First-principles data

- a-Ta48Si12N40, melt-quench model: LDA on PBEsol geometries (remark: a learned potential made the glass) DOS at the Fermi level 0.36 states/(eV atom)
- Au, Pt_Au: GGA-PBEsol (remark: this method missed its lab check) Ω_rel -2.3 Å3, slope of the defect formation energy versus biaxial strain in the (111) plane (tensile positive) 15 meV/%, dE_f/dε (uniaxial stress ∥ [100], tensile ε > 0) 2 meV/%
- aqueous half-reaction [VOCl2(OH)(H2O)2] + e⁻ ⇌ [VOCl2(OH)(H2O)]⁻ + H2O: r2SCAN-D4/SMD//B3LYP-D4 with 12 explicit outer waters (remark: the method's mean absolute error on like measurements is 0.30 V; a species may have a lower form) standard potential E° vs. SHE 0.52 V
- gaseous MoCp(NH2), name: amido(cyclopentadienyl)molybdenum: binary-encounter-Bethe (BEB) theory on Hartree-Fock orbitals with an ωB97M-V threshold (remark: not checked against measurements; Hartree-Fock's electronic state may differ from DFT's) total electron impact ionisation cross-section at 8 eV 0.296 Å², total electron impact ionisation cross-section at 10 eV 1.09 Å², total electron impact ionisation cross-section at 12 eV 2.53 Å², total electron impact ionisation cross-section at 15 eV 4.65 Å², total electron impact ionisation cross-section at 20 eV 8.58 Å², total electron impact ionisation cross-section at 30 eV 14.1 Å²
- clean alpha-Al2O3 (0001), ordered monolayer of the sulfonic acid C10H5F17O3S (R-SO3H → RSO3* + H*, R = 1H,1H,2H,2H-perfluorodecyl, H* on a surface anion), packing density 2.56 molecules/nm², 1 per supercell: r2SCAN+rVV10 on rev-vdW-DF2 geometries (remark: this kind of calculation missed its lab check; such changes were mostly too negative) vacuum level shift ΔE_vac on coating, excluding band bending 0.28 eV
- Al at the [1-10] Σ11 (113) symmetric tilt grain boundary in bcc Mo, substitutional at a Mo site 3.8 Å from the GB plane, one solute per 0.99 nm²: r²SCAN (remark: this method missed its lab check) segregation energy relative to a substitutional site in bulk Mo (negative = favorable segregation) -0.03 eV
- Ca-doped polar orthorhombic Hf0.5Zr0.5O2 (Pca2₁) with Ca on 3.12% of cation sites and charge-compensating vacancies on 1.56% of O sites, (111) thin film, in-plane biaxial strain -2%, one Zr16Hf15CaO63 quasirandom supercell, homogeneous ferroelectric switching along the polar/spacer layer-exchange path: GGA-PBEsol (remark: not checked against measurements) energy barrier to polarisation reversal, ΔE_b 43.8 meV per formula unit, relative energy of the reversed state (initial state = 0, dopants not redistributed) 26.5 meV per formula unit, spontaneous polarisation along c, taken as half the switched charge 51.9 μC/cm²
- α-cristobalite SiO2(101) with 4.9 Si-CH3 per nm², C atom (in C4F6; bonded to 2 F and C, and to C of the surface) of reacted hexafluorobutadiene (turned into C5H3F6 (with CH3 from the slab, on Si)), coverage 0.61 per nm²: PBEsol ΔSCF on r2SCAN+rVV10 geometries (remark: its lab check passed, but had no case like this; other products may be lower) E_B(C 1s) (adsorbate-free surface E_vac = 0, calibrated to one experimental line) 294.64 eV
- Bi-doped 3C-SiC (F-43m) with 3.12% of the C sites substituted (1.5×10²¹ cm⁻³), periodically repeated neutral dopants, lattice constants fixed at the undoped r2SCAN values, no SOC: LAK on r2SCAN geometries (remark: not checked against measurements; the valence band edge is ill-defined) theoretical mean energy of the second-lowest impurity band in the gap (above the valence band edge) 0.47 eV, theoretical bottom of the second-lowest impurity band in the gap (above the valence band edge) 0.31 eV, theoretical top of the second-lowest impurity band in the gap (above the valence band edge) 0.67 eV, filling of the second-lowest impurity band in the gap 100 %, share on Bi of the second-lowest impurity band in the gap 28 %, share on Bi's neighbors of the second-lowest impurity band in the gap 14 %
- bare anatase TiO2(001), etch step *TiF + HF(g) → *TiF-F + H (on 1 OH) (HF splitting its H-F bond; once the site has reacted with 1 HF), 1.28 nm² cell: RPBE//r2SCAN+rVV10 (remark: not checked against measurements; other bonds change too) E(lowest product found) − E(separated reactants) for the same dissociation (product bonding may differ from the equation) -0.15 eV
- wurtzite AlN with Sc on 41.7% of the cation sites, (0001) film at +1% biaxial strain, one quasi-random Al28Sc20N48 cell, single domain: GGA-PBEsol (remark: not checked against measurements; functionals disagree widely) piezoelectric coefficient e33 3.80 C/m²
- gaseous GeCl, name: chlorogermylidyne radical: binary-encounter-Bethe (BEB) theory on Hartree-Fock orbitals with an ωB97M-V threshold (remark: not checked against measurements) total electron impact ionisation cross-section at 50 eV 7.24 Å², total electron impact ionisation cross-section at 70 eV 7.18 Å², total electron impact ionisation cross-section at 100 eV 6.61 Å², total electron impact ionisation cross-section at 200 eV 4.85 Å², total electron impact ionisation cross-section at 500 eV 2.67 Å², total electron impact ionisation cross-section at 1000 eV 1.58 Å²
- reactant complex of the gas-phase abstraction Ir(EtCp)(cod) + CH3 → Ir(cyclo[C(CH2CH2)CHCHCHCH])(cod) + CH4, doublet; cod: 1,5-cyclooctadiene: ωB97X-D3(BJ) entropy change from the isolated reactants at 298 K and 1 bar -96.4 J/(mol K), Hirshfeld fragment charge (first reactant) -0.02 e, integrated spin density on the atoms of reactant 1 0.03
- F atom transfer from adsorbed AlHF2 to the Al-terminated Al3Ti(110) surface, leaving AlHF*: rev-vdW-DF2 (remark: this method puts whole depositions too far uphill) ΔE of reaction with adsorbates at infinite separation 0.47 eV
- the gas-phase ion-pair formation e⁻ + InH2(NHMe) → InH2⁻ + NHMe⁺ (rearranged) + e⁻: CCSD(T)//ωB97X-D3(BJ) (remark: not checked against measurements) reaction threshold energy from thermochemistry at 0 K 7.58 eV
- Si(100)-(2×1), with one OH and one H on each dimer, and every OH on the same side of the row versus methylated amorphous SiO2 (a model of SiOCH), with 2.8 Si-CH3 and 1.4 OH per nm², initial uptake of bis(ethylcyclopentadienyl)ruthenium after the inhibitor (dimethylamino)trimethylsilane (100 Pa; a layer with a one-molecule gap in each cell wherever it stays, which leaves SiOCH with none), 10 Pa precursor partial pressure: transition-state theory on r2SCAN+rVV10 (no better than guessing on published processes) (remark: this method missed its lab check on sticking probabilities; first steps on ideal surfaces, not a film's selectivity; one patch of a glass that a learned potential made; the slab may have a lower form; this approach missed its lab check on selectivity; uptake on SiOCH may be too high) log10 of the uptake rate on hydroxylated Si over that on SiOCH (250 °C) -14.5, log10 of the uptake rate on hydroxylated Si over that on SiOCH (350 °C) -13.3
- amorphous InGaZnO4 of low density (5.24 g/cm³), O atom (bonded to 2 In and 2 Zn; 3.37 Å from the defect) at interstitial H (charge +1; as a hydroxyl; nearest metals Zn at 2.5 Å, Zn at 2.6 Å, Zn at 2.6 Å, In at 2.7 Å and In at 3.2 Å): LAK on r2SCAN geometries (remark: such values missed their lab check; a learned potential made the glass; includes a lasting rearrangement of the glass) ¹⁷O C_Q -1.44 MHz
- hexagonal Ti (space group P63/mmc, #194), randomly distributed C interstitials, defect-to-lattice-site ratio 3.1:100: GGA-PBEsol RMS atomic displacement from lattice sites 0.04 angstrom, largest principal strain against the perfect crystal at equal volume (in any cell, uncertain by up to 2 points) 0.2 %, average number of titanium atoms coordinating an interstitial 6
- dissociative attachment (e + OH → O + H⁻, gas phase): CCSD(T)//ωB97X-D3(BJ) (remark: not checked against measurements) reaction threshold energy from thermochemistry at 0 K 3.62 eV
- O2(ads) → 2 O(ads) on Rh(111) with 6.0 preadsorbed Cl atoms per nm², supercell area of 1.01 nm²: r2SCAN+rVV10//rev-vdW-DF2 (remark: the same calculation in rev-vdW-DF2 missed its lab check on clean surfaces' barriers; any barrier to entering the layer is left out; the slab's lower magnetic state isn't used) E_a,app (from the gas-phase reactant) -0.82 eV
- a free-standing (112) film of 8 cation layers cut from tetragonal (P42/nmc) HfO2, indexed on a 3.6 × 3.6 × 5.2 Å cell, with 1 H2O taken up on each face per 36 Å² cell: PBEsol on r2SCAN+rVV10 geometries (remark: not checked against measurements; it may have no barrier to the lower form; only metastable) total energy referenced to the bulk monoclinic (P21/c) crystal and isolated H2O molecules at T = 0 K 310.8 meV per cation
- AlN(0001), with NH2 on three in four of the top Al atoms and NH3 on the rest, reaction NH2* + BuSH → SBu* + NH3 (BuSH = butanethiol), 1.00 nm² cell, gas at 10 Pa: transition-state theory on rev-vdW-DF2//r2SCAN+rVV10 (remark: not checked against measurements; the polar slab has an unscreened field) E_A (Arrhenius) for volatile product desorption at 250 °C 0.15 eV, log10 k in s⁻¹ for the product desorption step at 250 °C 12.2
- ion-pair production in the gas phase (e + Ru(CO)2(N2) → CO⁺ + Ru(CO)(N2)⁻ + e): B2GP-PLYP-D3(BJ)//ωB97X-D3(BJ) (remark: not checked against measurements) reaction threshold energy from thermochemistry at 0 K 14.53 eV
- CH2NH2 adsorbed on Si-terminated C49-TiSi2(021) (axes a < c < b): rev-vdW-DF2 total net Bader charge summed over the adsorbate atoms -0.61 e, work function change upon adsorption at one adsorbate per 1.36 nm² -0.54 eV, top harmonic vibrational frequency of the adsorbed species 3381 cm-1